Formula, Symmetry, Method, Remark, Electrons' part of the Pockels coefficient (r41) [pm/V], Electrons' part of the Pockels coefficient (r63) [pm/V], Electrons' part of the Pockels coefficient (r51) [pm/V], Electrons' part of the Pockels coefficient (r13) [pm/V]
tetragonal ordered CuGa0.5Al0.5Te2, I-4, r2SCAN and r2SCAN+rVV10, signs depend on the cell's orientation, -4.18, -4.17, 0.06, 0.06